When C9H6Cd2Cl3N7 [P21] is calculated with r2SCAN with spin–orbit coupling, the r²SCAN bandgap including SOC is 3.52 eV.

We ran r2SCAN with spin–orbit coupling on BaGa2Se4 [Cccm] and found that its r²SCAN bandgap including SOC is 2.11 eV.

When trigonal FrIn(SeO4)2 [P-3] is calculated with r2SCAN with spin–orbit coupling, the r²SCAN bandgap including SOC is 3.71 eV.

When orthorhombic Ba2TeS [Pmmn] is calculated with r2SCAN with spin–orbit coupling, the r²SCAN bandgap including SOC is 1.74 eV.